Calculated properties

* α-quartz SiO2 [P3221], platinum replacing silicon, in its lowest form at each charge: HSE06 (remark: a doubtful state; the supercell may bias an open shell's anisotropy; depends on the cell's size; not checked against measurements) formation energy relative to the unstrained crystal at -1.5% hydrostatic volume strain, charge -1, Fermi energy at the valence band edge 116 meV, formation energy relative to the unstrained crystal at +1.5% hydrostatic volume strain, charge -1, Fermi energy at the valence band edge -108 meV, change in defect formation energy at -2% biaxial strain in the (001) plane for charge state -1, with the Fermi level at the VBM 218 meV, change in defect formation energy at +2% biaxial strain in the (001) plane for charge state -1, with the Fermi level at the VBM -175 meV, formation energy at -1% strain under [100] uniaxial stress relative to the unstrained crystal, charge state -1, energetically most favourable orientation, Fermi level at the valence band maximum -7 meV, formation energy at +1% strain under [100] uniaxial stress relative to the unstrained crystal, charge state -1, energetically most favourable orientation, Fermi level at the valence band maximum -97 meV
* bixbyite In2O3, complex of an oxygen vacancy and an oxygen vacancy, in its lowest form at each charge: DD-r2SCAN (remark: not checked against measurements) Ω_rel for q = +2 with EF at the valence-band maximum 2.1 Å3, V_rel (q = +2, EF = CBM) 13.5 Å3, (dE_f/dε_∥)_min over orientations, (001) biaxial strain, tension positive, q = +2, EF = E_VBM -37 meV/%, upper bound over defect orientations of the formation energy change per unit tensile biaxial strain in the (001) plane, charge +2, Fermi level at VBM -15 meV/%, strain derivative of the defect formation energy for uniaxial stress along [110] (tensile strain positive), charge state +2, EF at the VBM, minimum over defect orientations -53 meV/%, upper limit over orientations of the formation energy vs. tensile strain slope, uniaxial stress along [110], charge +2, Fermi energy at the valence band edge 27 meV/%
* gas-phase reaction W(CO)3 → W(CO)2 + CO: PBE0-D3(BJ) (remark: this method missed its lab check) BDE at 298 K 283.1 kJ/mol, ΔS(298 K, 1 bar) for the reaction 170 J/(mol K)
* amorphous InGaZnO4 of low density (5.24 g/cm³), H atom (of a hydroxyl; nearest O at 0.988 and 1.91 Å; its O has Zn at 2.01 Å (which has 4 O), Zn at 2.10 Å (4 O), Zn at 2.19 Å (4 O)) at interstitial H (charge -1; as a hydroxyl; nearest metals Zn at 2.4 Å, Zn at 2.5 Å, Zn at 2.6 Å, In at 3.1 Å and Ga at 3.3 Å): HSE06 on r2SCAN geometries (remark: such values missed their lab check, which had only other elements; a learned potential made the glass; metals trap two of the electrons, and in HSE06 such forms are almost never as stable as charge +1; includes a lasting rearrangement of the glass) ²H quadrupolar coupling constant (C_Q) 0.230 MHz, quadrupolar asymmetry parameter ηQ 0.06
* substrate-free Hf0.5Zr0.5O2 film with a thickness of 5 cation layers, cut parallel to the (111) plane of the polar Pca21 crystal, polar axis c, Hf and Zr in alternate planes, with 2 × (O replaced by NH) on each face per 45 Å² cell: one-shot HSE06 on r2SCAN+rVV10 orbitals and geometries (remark: not checked against measurements) parent-crystal ΔE vs. bulk monoclinic (P21/c) 66.1 meV per cation
* free-standing (001) slab of tetragonal (P42/nmc) HfO2 with 6 cation layers, indexed on a 3.6 × 3.6 × 5.2 Å cell, 2×1 cell, bare: r2SCAN+rVV10 (remark: not checked against measurements; it may have no barrier to the lower form; only metastable) vertical distance from cation layer 1 to cation layer 2, counted from the surface and averaged over the upper and lower faces 2.661 Å, vertical distance from cation layer 2 to cation layer 3, counted from the surface and averaged over the upper and lower faces 2.599 Å, vertical distance from cation layer 3 to cation layer 4, counted from the surface and averaged over the upper and lower faces 2.597 Å
* amorphous InGaZnO_x (In/Ga/Zn molar ratio 10/1/1), O atom (bonded to 4 In; 3.11 Å from the defect) at an O vacancy holding one H (charge +1; as H on metal; the missing O was bonded to 3 In; nearest metals In at 2.1 Å, In at 2.2 Å, In at 2.3 Å, In at 3.5 Å and In at 3.8 Å): r2SCAN (remark: such values missed their lab check; a learned potential made the glass) C_Q (e²qQ/h) of ¹⁷O 1.26 MHz, quadrupolar asymmetry parameter ηQ 0.46
* dissociative electron ionisation of an isolated LuBr2 molecule giving neutral LuBr, Br⁺ and 2 outgoing electrons: ωB97M-V//ωB97X-D3(BJ) (remark: not checked against measurements) reaction threshold energy from thermochemistry at 0 K 15.35 eV
* gas-phase fragmentation [SiH2(NSi2H6)]⁺ → [SiH2]⁺ + NSi2H6: ωB97M-V//ωB97X-D3(BJ) (remark: not checked against measurements) dissociation energy at 0 K 6.14 eV
* conversion of adsorbed Ti(NH)Cl4 to adsorbed Ti(HCl)NCl3 on the N/Ti-terminated TiN(100) surface: optB88-vdW//rev-vdW-DF2 (remark: this method puts whole depositions too far uphill) ΔE_rxn (species adsorbed separately) 1.40 eV
* reaction cyclo[C(CH2CH3)(Si)CHCHCHCH]* → (EtCp)* + Si* on Si-terminated NiSi2(111): RPBE//rev-vdW-DF2 intrinsic activation energy of the surface step, from the adsorbed reactant 0.72 eV
* HI* + O* → OH* + I* on Ru(0001): rev-vdW-DF2 (remark: not checked against measurements) ΔE_rxn (species adsorbed separately) -1.69 eV